Computed values

At the HSE06 on r²SCAN geometries level, a Zn atom (neighbours O at 2.01, 2.06, 2.07, 2.10 and 2.46 Å; nearest metal In at 3.05 Å; 1.76 Å from the defect) at an O vacancy (charge +1; the missing O was bonded to 2 In and 2 Zn; nearest metals Zn at 1.8 Å, In at 2.0 Å, Zn at 2.1 Å, In at 2.4 Å and Ga at 3.4 Å) in amorphous InGaZnO4 (cooled at 270 K/ps) (remark: a learned potential made the glass; it may ionize in a larger cell; this form is never the stable one in HSE06) shows a local s spin magnetization inside the PAW sphere of 0.016 electrons, an atomic p spin population (PAW sphere) of 0.012 electrons and a l = 2 spin population in the atom's PAW augmentation sphere of 0.009 electrons.